First-principles data

r²SCAN gives CaCoNiB2 (I-4m2) a magnitude of e²qQ/h at the Co site of 4.61 MHz, a position of the highest-frequency peak in the cobalt NQR spectrum of 0.988 MHz, a principal component of the electric field gradient at the nickel site of 0.07 ×10²¹ V/m², an asymmetry parameter of the electric field gradient at Ni of 0.00, a magnitude of e²qQ/h at the Ni site of 0.272 MHz and a position of the highest-frequency peak in the nickel NQR spectrum of 0.136 MHz.

r2SCAN+rVV10 predicts that NaPbCl3 (Cmcm) has an occupation n_6s per Pb atom of 2.0, a band center ε_6s − E_VBM of occupied Pb states of -6.05 eV, an occupation n_6p per Pb atom of 1.3, an occupation n_3p per Cl atom of 5.6 and a band center ε_3p − E_VBM of occupied Cl states of -2.03 eV.

HSE06 gives magnesium gallate (R3m) a theoretical band-gap energy of 4.36 eV.

r²SCAN predicts that Sc5In4Ga (P4/mmm) has a single-crystal elastic constant C11 of 103 GPa, a single-crystal elastic constant C12 of 58.3 GPa, a single-crystal elastic constant C13 of 56.8 GPa, a single-crystal elastic constant C33 of 117 GPa, a single-crystal elastic constant C44 of 62.0 GPa and a single-crystal elastic constant C66 of 52.2 GPa.

r²SCAN predicts that Y4PtAu3 (Pmm2) has an average Bader volume per Y atom of 15.8 Å3, an average Bader volume per Pt atom of 30.9 Å3 and an average Bader volume per Au atom of 31.0 Å3.

r²SCAN gives MgRh3Ga2 (P6/mmm) an average Bader volume per Mg atom of 7.4 Å3, an average Bader volume per Rh atom of 21.3 Å3 and an average Bader volume per Ga atom of 13.7 Å3.

r2SCAN+rVV10 gives BaAl2Se4 (P4/nbm) a principal component of the electric field gradient at the barium site of 6.08 ×10²¹ V/m², an asymmetry parameter of the electric field gradient at Ba of 0.00, a magnitude of e²qQ/h at the Ba site of 34.7 MHz, a position of the highest-frequency peak in the barium NQR spectrum of 17.4 MHz, a principal component of the electric field gradient at the selenium site of -13.0 ×10²¹ V/m² and an asymmetry parameter of the electric field gradient at Se of 0.39.

r²SCAN predicts that ScMg4Pd15 (P4/mmm) has a bare Drude plasma energy of 4.86 eV, a minimum unscreened plasma energy over polarizations of 4.49 eV, a LSPR quality factor −ε′/ε″ (λ = 633 nm) of 0.04, a total solar absorptance of an opaque surface of 36 %, a visible light transmittance of a 10 nm film of 23 % and an energy width ΔE of the hyperbolic window of 0.00 eV.

r2SCAN+rVV10 gives CsHgTaCl6 (P312) an energy separation between the two highest valence bands of 1.54 eV.

r²SCAN gives MgTi2NiPt2Zn2 (P-4m2) a modulus of the Ni atomic spin moment with SO coupling of 0.71 Bohr magnetons.

r²SCAN predicts that Ba2CuIn3 (Cm) has a compression modulus of 33 GPa.

r2SCAN+rVV10 gives CsCaTbCl6 (P312) a NN Tb–Cl separation of 2.65 Å, a NN Ca–Cl separation of 2.73 Å and a NN Cs–Cl separation of 3.44 Å.

r2SCAN+rVV10 predicts that TlBeSbCl6 (P3) has an electron effective mass in the ab plane of 2.5 m0 and a me* along c of 1.6 m0.

HSE06 predicts that MnScF5 (C2/c) has a theoretical band-gap energy of 5.85 eV.

r²SCAN predicts that Zr4TaGa3 (I4/mcm) has an occupation n_4d per Zr atom of 3.0, an occupied Zr 4d band center relative to the Fermi level of -1.52 eV, an occupation n_5d per Ta atom of 4.0, an occupied Ta 5d band center relative to the Fermi level of -1.78 eV, an occupation n_4s per Ga atom of 1.1 and an occupied Ga 4s band center relative to the Fermi level of -6.60 eV.

r²SCAN gives MnPtAu6 (C2/m) a modulus of the Mn atomic spin moment with SO coupling of 4.32 Bohr magnetons and a total spin mag. moment incl. SO coupling of 4.46 μB per formula unit.

r2SCAN+rVV10 gives LaMgBi2 (P4/nmm) a total spin mag. moment incl. SO coupling of 0.39 μB per formula unit.

r2SCAN+rVV10 gives SrGaBi (Pnma) a theoretical energy gap including spin-orbit interaction of 0.00 eV.

r2SCAN+U predicts that K2MnF4 (I4/mmm) has a magnitude of e²qQ/h at the Mn site of 7.37 MHz and a position of the highest-frequency peak in the manganese NQR spectrum of 2.21 MHz.

r²SCAN predicts that RbAgSe (P-6m2) has a r²SCAN energy gap without spin-orbit interaction of 0.48 eV.

r2SCAN+U+rVV10 shifted to the HSE06 gap gives Cs3Fe2Cl9 (P-3m1) a long-wavelength index of refraction of 1.91, an optical dielectric constant of 3.63, a real refractive index (589 nm) of 2.01, a long-wavelength birefringence of 0.018, a Δn at 589 nm of 0.027 and an Abbe number Vd of 9.0.

r2SCAN shifted to the HSE06 gap predicts that Rb2LuSi4O10F (P21/m) has a long-wavelength index of refraction of 1.55, an optical dielectric constant of 2.40, a real refractive index (589 nm) of 1.56, a long-wavelength birefringence of 0.020, a Δn at 589 nm of 0.021 and an Abbe number Vd of 79.

r²SCAN gives BaPt2Sb2 (C2/m) a Fermi-level DOS including spin-orbit effects of 0.49 per eV per atom.

r2SCAN+rVV10 predicts that C16H18ClNO3 (P21) has a magnitude of e²qQ/h at the Cl site of 68.7 MHz and a position of the highest-frequency peak in the chlorine NQR spectrum of 34.4 MHz.

r²SCAN predicts that Mg2Rh3In2 (R-3m) has a colour parameter L* of 80, a CIELAB a* of 0.00, a b* coordinate in CIELAB colour space of 15 and a CIELAB chroma C* of 15.

r²SCAN predicts that Cu5Ga2Al (I4/mmm) has a colour parameter L* of 85, a CIELAB a* of 0.00, a b* coordinate in CIELAB colour space of 3 and a CIELAB chroma C* of 3.

r2SCAN+rVV10 gives Er2CI2 (P-3m1) an electron effective mass in the ab plane of 0.33 m0 and a me* along c of 3.2 m0.

r²SCAN gives SrNi2P4 (I4/mmm) a compression modulus of 112 GPa.

r²SCAN predicts that RhIr (C2/m) has a dNN(Ir–Ir) of 2.67 Å and a dNN(Rh–Rh) of 2.68 Å.

r²SCAN gives U2RhIn8 (P4/mmm) a modulus of the U atomic spin moment with SO coupling of 2.46 Bohr magnetons.

r2SCAN+rVV10 gives Rb4LiPa3S8 (R-3m) a Pa 6d PDOS at EF (states/eV/Pa atom) of 0.55, a Pa 5f PDOS at EF (states/eV/Pa atom) of 1.28 and a S 3p PDOS at EF (states/eV/S atom) of 0.047.

r²SCAN gives Ca3Pd4Si2 (C2/m) a σ_abs/V for a small spherical nanoparticle in water at λ = 400–700 nm of 31 μm²/μm³ and a σ_abs/V for a small spherical nanoparticle in water at λ = 700–1350 nm of 3.8 μm²/μm³.